DFT results

CAN-type GeO2 at 320 K and 6 bar (Cl2 alone) was studied in r2SCAN-D4, where its heat of adsorption (−ΔH_ads) equals 34.9 kJ/mol. Within PBE-D4, SiO2 (AFI) at T = 370 K and p = 3 bar (SF6, no co-adsorbates) is found to have a heat of adsorption (−ΔH_ads) of 41.3 kJ/mol and a migration barrier through the crystal of 0.842 RT.